Q: What does DFT-r2SCAN give for the (001) NaO$_4$I surface (space group C2/c, monoclinic) (8.8 Å film)?
A: The surface formation energy is 0.25 J m-2.

Task: estimate the DFT-PBEsol result for the (010) Ga$_3$V$_4$Ta surface (space group Immm, orthorhombic) (10.3 Å film).
Answer: surface formation energy 2.57 J m-2

Task: estimate the DFT-r2SCAN result for Sc$_3$PTe (space group P2$_1$/m, monoclinic).
Answer: electronic density of states near the Fermi level (within about 0.4 eV) 0.746 states/eV per atom

Q: What does DFT-PBEsol give for the Zn$_{Al}$ defect (site 1 of 2) in Al$_3$GaP$_4$ (space group Pmm2, orthorhombic) (1 in 12) (remark: doubtful)?
A: The energy of substitution is 1.44 eV.